We ran CHGNet 0.3.0 (machine-learned potential) on ilmenite-type NbLiO3 (-1% biaxial strain in the (11-20) plane) and found that its energy relative to the unstrained cell is 0.723 meV/atom and its mean in-plane stress, positive in tension is -0.992 GPa.
When In3CuAs2S2 (P-4m2, #115) (on the lattice of CuIn3P2S2) is calculated with SevenNet-l3i5 (machine-learned potential) (remark: without LO-TO splitting), the top optical phonon is 288 cm-1.